Simulation summary

r²SCAN gives the Σ17 (223)[1-10] symmetric tilt grain boundary in fluorite CoSi2 (remark: may include another fault beside the boundary; a lower structure may exist; may depend on the cell's size; the boundary is a wide layer) a nearest-neighbour Co–Co spacing (minimum) of 2.38 Å, a minimum Co-Si distance of 2.20 Å and a nearest-neighbour Si–Si spacing (minimum) of 2.30 Å.